DFT results

crystal; symmetry; method; result
Ba2SnAs2; P4/mbm; r2SCAN+rVV10; total DOS at the Fermi energy calculated with SOC 0.47 per eV per atom
MgTiPt14; P4/mmm; r²SCAN; "total DOS at the Fermi energy calculated with SOC 1.02 per eV per atom; binding energy per atom relative to free atoms (SOC included) 5.29 eV per atom"
PuAs; Fm-3m; r2SCAN+rVV10; total DOS at the Fermi energy calculated with SOC 0.21 per eV per atom
HfRu2Al10; Cmcm; r²SCAN; "total DOS at the Fermi energy calculated with SOC 0.19 per eV per atom; binding energy per atom relative to free atoms (SOC included) 4.64 eV per atom"
Sc2Zn6Sn3; P-62m; r²SCAN; total DOS at the Fermi energy calculated with SOC 0.22 per eV per atom
Ta3WSe2S6; Imm2; r2SCAN+rVV10; total DOS at the Fermi energy calculated with SOC 0.28 per eV per atom
Ti3Pt3Al2; P63/mcm; r²SCAN; "total DOS at the Fermi energy calculated with SOC 0.41 per eV per atom; binding energy per atom relative to free atoms (SOC included) 5.53 eV per atom"
BaIrSn; C2/m; r²SCAN; total DOS at the Fermi energy calculated with SOC 0.40 per eV per atom
ScHfPd3; C2/m; r²SCAN; total DOS at the Fermi energy calculated with SOC 0.44 per eV per atom
KCu2SnF8; P-1; r2SCAN+U; total DOS at the Fermi energy calculated with SOC 0.38 per eV per atom
Sn3Sb; Imm2; r2SCAN+rVV10; total DOS at the Fermi energy calculated with SOC 0.42 per eV per atom
TaMoB2; Amm2; r²SCAN; total DOS at the Fermi energy calculated with SOC 0.37 per eV per atom